Computed values

Formula, Symmetry, System, Method, Remark, Result
Nb2AlC MAX phase, P63/mmc, at 300 K, r²SCAN, -, phonon frequency at which cumulative κ_lat reaches 50% of the total 158 cm^-1; phonon frequency at which cumulative κ_lat reaches 90% of the total 231 cm^-1
Cu3NbSe2S2, "Cmm2, No. 35", at T = 300 K, r²SCAN, -, ω at 50% κph accumulation (100 nm grains) 48 cm^-1; ω at 90% κph accumulation (100 nm grains) 71 cm^-1
HgGeSe, "Pmn2_1, No. 31", -, r²SCAN with spin–orbit coupling, "The undoped crystal's own electrons and holes change the coefficient by 10 μV/K or more up to 10¹⁹ per cm³ at 600 K and up to 10²⁰ at 900 K, and the second set's often at heavier doping and lower temperature too. Those values, of which some even have their sign reversed, hang on the gap, and on giving electrons and holes the same relaxation time. r2SCAN usually makes a gap too narrow. HSE06 gives these bands a gap of 0.45 eV", 300 K conductivity-to-relaxation-time ratio (undoped) 0.0025 ×10¹⁸ per Ω m s; 600 K conductivity-to-relaxation-time ratio (undoped) 0.27 ×10¹⁸ per Ω m s; 900 K conductivity-to-relaxation-time ratio (undoped) 1.6 ×10¹⁸ per Ω m s
CsNa2BO3, "Pmmn, No. 59", hole carriers, HSE06 with spin–orbit coupling, -, max. power factor/τ (T = 300 K) 20 ×10¹⁰ W/(m K² s); max. power factor/τ (T = 600 K) 31 ×10¹⁰ W/(m K² s); max. power factor/τ (T = 900 K) 32 ×10¹⁰ W/(m K² s)
CoV2S4, "C2/m, No. 12", -, r²SCAN, -, Co RMS displacement per axis at 298 K 0.094 Å; V RMS displacement per axis at 298 K 0.074 Å; S RMS displacement per axis at 298 K 0.075 Å
Ba3Cd2Sb4, "C2/m, No. 12", electrons in the conduction band, r²SCAN with spin–orbit coupling, "The undoped crystal's own electrons and holes change the coefficient by 10 μV/K or more up to 10²⁰ per cm³ at 300 K, up to 10²⁰ at 600 K and up to 10²⁰ at 900 K, and the second set's often at heavier doping and lower temperature too. Those values hang on the overlap, and on giving electrons and holes the same relaxation time. r2SCAN can close a real gap. HSE06 gives these bands no gap", Seebeck coefficient at 900 K and a carrier concentration of 1e+18 cm⁻³ -14 μV/K; Seebeck coefficient at 900 K and a carrier concentration of 1e+19 cm⁻³ -15 μV/K; Seebeck coefficient at 900 K and a carrier concentration of 1e+20 cm⁻³ -26 μV/K; Seebeck coefficient at 900 K and a carrier concentration of 1e+21 cm⁻³ -31 μV/K
NaAlP2S6, "Fdd2, No. 43", -, r²SCAN, -, wavenumber of the most intense Raman band 392 cm^-1; percentage share of the strongest Raman line in the spectrum's area 33; Raman efficiency dS/dΩ of the most intense line 610 ×10⁻⁹ per cm per sr; Raman scattering efficiency dS/dΩ summed over all modes 1800 ×10⁻⁹ per cm per sr; average electronic permittivity εel 4.25
K2InP2S7, "C2/m, No. 12", -, r²SCAN and r²SCAN+rVV10, -, highest longitudinal-optic (LO) polar mode frequency 636 cm^-1